Simulation summary

DFT (PBEsol) run on ordered Cd0.25Zn0.75O [R3m, No. 160] (remark: without LO-TO splitting) finished: top optical phonon = 566 cm-1
MACE-MPA-0 (machine-learned potential) run on scheelite lutetium niobate finished: volume = 12.2 Å³/atom
DFT (LDA) run on stannane [C2/c, No. 15] finished: volume = 12.4 Å³/atom
HSE06+D3(BJ) run on Sr3Bi2Se6 [R-3m, No. 166], -1.5% [1-100] uniaxial strain, lateral dimensions fixed finished: computed smallest direct gap = 1.282 eV
DFT (PBEsol) run on OsBiSb [Pmn21, No. 31] finished: computed band gap = 0.21 eV
DFT (r2SCAN) run on Mg2LiNi [P4/mmm], on the lattice of Mg2PdNi (remark: doubtful) finished: mean Fermi velocity = 6.387 10⁵ m/s
DD-PBE0 run on ordered Sc0.25In0.5Al0.25N [R-3m, No. 166], biaxially strained by +3.6% in the (0001) plane, cell otherwise fixed finished: computed smallest direct gap = 2.168 eV
optB88-vdW run on Co2Ni4In2BC [I4/mmm] (remark: doubtful: it includes the strain energy of another functional's geometry) finished: energy of formation = -0.07 eV/atom